DFT results

Within TPSS, MoCu2 in I4/mmm (remark: doubtful: it includes the strain energy of another functional's geometry) is found to have an E_form of 0.19 eV per atom.
tetragonal Zr4TiNb3Ge4 in I-42m, #121 was studied in MS-B86bl, where its E_form equals -0.77 eV per atom.
hexagonal Cs6Br5Cl in P-62m, #189 was studied in GGA-PBEsol, where its E_form equals -1.90 eV per atom.
BaSrCa2P2O in I4mm was studied in MACE-MPA-0 (machine-learned potential), where its E_form equals -1.71 eV per atom.
Experiment gives GaAs (F-43m) a formation enthalpy of -71 kJ/mol (298 K). Within GGA-PBEsol, wurtzite gallium arsenide in P6_3mc, #186 is found to have an E_form of -0.31 eV per atom.
Within rev-vdW-DF2, In4N2PSb in P3m1 (remark: doubtful: it includes the strain energy of another functional's geometry) is found to have an E_form of 0.17 eV per atom.
hexagonal Ti4Mg3 in P6/mmm, #191 was studied in GGA-PBEsol, where its E_form equals 0.33 eV per atom.
tetragonal MgLa2 in P4/mmm, #123 was studied in r2SCAN+D3(BJ), where its E_form equals -0.07 eV per atom.
Within PET-OMAD-S (machine-learned potential), cubic LaAuSn in F-43m, #216 is found to have an E_form of -0.90 eV per atom.
rhombohedral In6GaPAs6 in R3m, #160 was studied in r²SCAN, where its E_form equals -0.37 eV per atom.
rhombohedral In3Al2NSb4 in R3m, #160 was studied in r²SCAN, where its E_form equals -0.09 eV per atom.
tetragonal Ba2AgAu4Sb3 in P-4m2, #115 was studied in mBEEF (remark: doubtful: it includes the strain energy of another functional's geometry), where its E_form equals -0.75 eV per atom.
Within PET-OMAD-S (machine-learned potential), orthorhombic MgHgBeS3 in Imm2, #44 is found to have an E_form of -0.83 eV per atom.
monoclinic Cu10AgAu in C2/m, #12 was studied in optB86b-vdW (remark: doubtful: it includes the strain energy of another functional's geometry), where its E_form equals 0.02 eV per atom.
tetragonal NbRh2Zn in P4/mmm, #123 was studied in optB86b-vdW, where its E_form equals -0.43 eV per atom.
orthorhombic ordered CsMg0.5Cd0.5As0.25P0.75 in Fmm2, #42 was studied in WC (remark: doubtful: it includes the strain energy of another functional's geometry), where its E_form equals -0.65 eV per atom.
Within r²SCAN, cubic HfRuCu4 in F-43m, #216 is found to have an E_form of -0.13 eV per atom.
tetragonal Tl2PBi in I-42d, #122 was studied in PET-OMAD-S (machine-learned potential), where its E_form equals 0.25 eV per atom.
Within rVV10, rhombohedral GeSbTe3 in R3m, #160 is found to have an E_form of -0.07 eV per atom.
monoclinic ordered Cs1.5Rb0.5CuAs in Pm, #6 was studied in vdW-DF3-opt1, where its E_form equals -0.38 eV per atom.
Within r²SCAN, rhombohedral In2Au3P5 in R3m, #160 is found to have an E_form of 0.07 eV per atom.
hexagonal CaPdAs in P-6m2, #187 was studied in r²SCAN, where its E_form equals -1.06 eV per atom.
orthorhombic RhPtZnCd in Pmmm, #47 was studied in MS0, where its E_form equals -0.23 eV per atom.
Within PET-OMat-S (machine-learned potential), trigonal CaMn2As2 in P-3m1, #164 (remark: not the ground state) is found to have an E_form of -0.47 eV per atom.